Computed values

| Compound | System | Theory | Remark | log10 of the site-normalized net reaction rate in s⁻¹ at 150 °C, with competing channels neglected | log10 of the site-normalized net reaction rate in s⁻¹ at 250 °C, with competing channels neglected | log10 of the site-normalized net reaction rate in s⁻¹ at 350 °C, with competing channels neglected |
|---|---|---|---|---|---|---|
| a-SiO2 (4.1 OH/nm²) | reaction [C2HN3]H* + RuO4 → [C2HN3]ORuO2(OH)* at a full inhibitor layer of 1,2,4-triazole (bound by triazole + OH* → C2H2N3* + H2O; 3.4 per nm²), less one molecule per cell,, 1.45 nm² periodic slab, gas held at 10 Pa | transition-state theory on HSE06-D3(BJ)//r2SCAN+rVV10 | not checked against measurements; from a constrained structure, not a true saddle; one patch of a glass that a learned potential made; the slab has a lower form; with estimated vibrations | -3.5 | -2.9 | -2.4 |
| amorphous Si3N4 with 4.3×10¹⁴ cm⁻² NH2 and 4.3×10¹⁴ cm⁻² NH | reaction [C5H7O2]* + Hf(NEtMe)4 → NEtMe* + [C5H7O2]Hf(NEtMe)3 (Hf(NEtMe)4 = tetrakis(ethylmethylamido)hafnium) at a full inhibitor layer of acetylacetone (enol) (bound by Hacac + NH2* → C5H7O2* + NH3; 3.4 per nm²), less one molecule per cell,, 1.16 nm² periodic slab, gas held at 10 Pa | transition-state theory on optB88-vdW//r2SCAN+rVV10 | not checked against measurements; crowded by its periodic images; from a constrained structure, not a true saddle; its edge-sharing tetrahedra may be unusually reactive; one patch of a glass that a learned potential made; the final products' energy is unknown; the slab has a lower form; with estimated vibrations | -36.0 | -30.1 | -26.1 |
| bare W(110) | reaction SiH(NMe2)3 → Si(NMe2)3* + H* (SiH(NMe2)3 = tris(dimethylamino)silane) at a full inhibitor layer of butanethiol (bound by BuSH → C4H9* + S* + ½ H2; 2.7 per nm²), less one molecule per cell,, 1.48 nm² cell, gas at 10 Pa | transition-state theory on optB88-vdW//r2SCAN+rVV10 | not checked against measurements; assumes that the H is carried off; the inhibitors move aside, over an unknown barrier; with estimated vibrations | 4.3 | 4.3 | 4.2 |
| clean ruthenium (0001) surface | reaction Ru(EtCp)2 → C14H17Ru* + H* (by C-H scission; Ru(EtCp)2 = bis(ethylcyclopentadienyl)ruthenium) at a full inhibitor layer of 1,2,4-triazole (bound by triazole → C2H3N3*; 3.8 per nm²), less one molecule per cell,, 1.57 nm² periodic slab, gas held at 10 Pa | transition-state theory on rev-vdW-DF2//r2SCAN+rVV10 | not checked against measurements; assumes that the H is carried off; with estimated vibrations | 4.1 | 3.4 | 2.7 |